Simulation summary

clean (100) surface of silicon with buckled dimers in a p(2×2) arrangement, one impact of a neutral 50 eV Ar atom, incident at 75° from the normal, on a line that passes 1.56 Å from Si at the top and 1.55 Å from Si 0.7 Å below the top, slab at 0 K, depths below the host's highest atom, negative above it; r²SCAN molecular dynamics (remark: one trajectory, not a mean); E_kin,proj(t = 25.9 fs) 49.70 eV; E_kin,proj(t = 30.1 fs) 48.62 eV; E_kin,proj(t = 38.8 fs) 44.77 eV; E_kin,proj(t = 52 fs) 45.13 eV; E_kin,proj(t = 79.2 fs) 43.25 eV; E_kin,proj(t = 106.1 fs) 43.81 eV